First-principles data

compound  system  method  remark  bulk energy change from the unstrained monoclinic (P21/c) phase to the parent crystal at the slab's strain [meV per cation]
a free-standing (010) film of 6 cation layers cut from polar orthorhombic (Pca21) HfO2  polar axis c, at +1.5% biaxial strain, bare  LDA on r²SCAN+rVV10 geometries  not checked against measurements  87.8